{"formula": "diamond-cubic C", "sg": "Fd-3m", "case": "Mo diffusing interstitially, net charge 0", "xc": "r2SCAN", "remark": "At the highest saddle the closed shell isn't the lowest electronic state", "migration barrier (in all three dimensions) [eV]": 4.21}
{"formula": "w-AlN", "case": "C–Mg defect pair (C_N–Mg_Al)", "xc": "r2SCAN", "remark": "C_N–Mg_Al(+4) can rearrange into a lower defect; C_N–Mg_Al(+4) may not be converged; C_N(+4) may not be converged", "binding energy (positive if they attract) (C_N(+4) + Mg_Al(0) → C_N–Mg_Al(+4)) [eV]": 2.54}
{"formula": "monoclinic Ga2Na8O7", "sg": "P21/c", "case": "Na monovacancy (V_Na), crystallographic site 4e, x/a = 0.16, y/b = 0.5, z/c = 0.48", "xc": "r²SCAN with HSE06 band edges", "remark": "further charges may be stable", "emission width at 300 K (electron capture at charge 0) [eV]": 0.65}
{"formula": "cubic ordered Mg0.75Zn0.25Te", "sg": "P-43m", "case": "(110) face, MgZnTe2-terminated, with Mg2Te2 beneath, from the bulk band edges", "xc": "r²SCAN+rVV10", "electron affinity [eV]": 3.63}
{"formula": "B2 GaCo", "case": "(100) face, terminated by a half layer of Ga, with Co beneath", "xc": "r2SCAN", "work function [eV]": 4.42}
{"formula": "scheelite-type VLuO4", "sg": "I41/a", "case": "(112) face, O-terminated, with 2 O beneath", "xc": "r2SCAN", "outer atoms move out from slab middle (O) [Å]": -0.07}
{"formula": "orthorhombic CaP4O11", "sg": "Cmce", "case": "O-site F (F_O), 8f site at (0, 0.13, 0.4)", "xc": "DD-RSH-CAM", "transition level above valence band (+1/-1) [eV]": 6.95, "transition level below conduction band (+1/-1) [eV]": 3.87}
{"formula": "Fe4AgAl5", "sg": "P4/mmm", "case": "(001) surface, ending in Ag over Al", "xc": "r2SCAN", "work function [eV]": 4.45}
{"formula": "monoclinic Al4CaO7", "sg": "C2/c", "case": "Al monovacancy (V_Al), 8f site at (0.12, 0.44, 0.74)", "xc": "HSE06", "transition level above valence band (+2/+1) [eV]": 0.14, "transition level below conduction band (+2/+1) [eV]": 5.68, "transition level above valence band (+1/0) [eV]": 1.43, "transition level below conduction band (+1/0) [eV]": 4.40, "transition level above valence band (0/-1) [eV]": 1.48, "transition level below conduction band (0/-1) [eV]": 4.35}
{"formula": "YPt2Si", "sg": "Pnma", "case": "(100) surface, ending in Y over Si", "xc": "r2SCAN", "outer atoms move out from slab middle (Y) [Å]": -0.22}
{"formula": "AlPO4-31", "sg": "R-3", "case": "(10-10) face, terminated by O (out of 4 O), with AlPO, O, 3 O (out of 4 O) and AlPO3 beneath, from the bulk band edges", "xc": "HSE06", "ionization energy [eV]": 11.36}
{"formula": "monoclinic PrLiO2", "sg": "P21/c", "case": "O-site C (C_O), crystallographic site 4e, x/a = 0.41, y/b = 0.24, z/c = 0.98", "xc": "r²SCAN with HSE06 band edges", "remark": "further charges may be stable", "zero phonon line (hole capture at charge 0) [eV]": 2.48, "relaxation energy (hole capture at charge 0) [eV]": 1.49, "mean phonon energy (hole capture at charge 0) [meV]": 27, "lower bound on the Huang Rhys factor (hole capture at charge 0)": 54.5, "classical barrier to nonradiative capture (hole capture at charge 0) [eV]": 0.16, "emission peak if radiative (hole capture at charge 0) [eV]": 0.99}